* bare Cu(111) surface, reaction Hf(OtBu)4 → C16H35HfO4* + H* (by C-H scission; Hf(OtBu)4 = tetrakis(tert-butoxo)hafnium) at a full inhibitor layer of 3-hexyne (bound by hexyne → C6H9* + ½ H2; 2.7 per nm²), 10 Pa gas pressure, 1.48 nm² cell: transition-state theory on optB88-vdW//r2SCAN+rVV10 (remark: not checked against measurements; the inhibitors move aside, over an unknown barrier; with estimated vibrations) Arrhenius activation energy E<sub>a</sub> with the adsorbed state as initial state, T = 250 °C 2.42 eV, log10 of the surface reaction rate constant relative to the adsorbed state, k in s⁻¹, T = 250 °C -11.7, log10 k<sub>r</sub> (reverse reaction, k<sub>r</sub> in s⁻¹) at 250 °C 4.6, base-10 logarithm of the reactive sticking coefficient, 250 °C -20.3